Simulation summary

PET-MAD-S 1.6 (machine-learned potential) predicts that hexagonal Ti2Se (P6_3/mmc, #194) (at the lattice parameters of Hf2Se) has a GH of 51.75 GPa, an aggregate Young's modulus Y (VRH) of 121.3 GPa, an elastic stiffness coefficient c11 of 121.1 GPa, an elastic stiffness coefficient c12 of 22.51 GPa, an elastic stiffness coefficient c13 of 27.06 GPa and an elastic stiffness coefficient c33 of 165.5 GPa.
PET-OMat-S (machine-learned potential) gives rhombohedral In2Ga5P6Sb (R3m, #160) a GH of 30.54 GPa, an aggregate Young's modulus Y (VRH) of 78.86 GPa, an elastic stiffness coefficient c11 of 113.2 GPa, an elastic stiffness coefficient c12 of 37.83 GPa, an elastic stiffness coefficient c13 of 34.33 GPa and an elastic stiffness coefficient c33 of 127.5 GPa.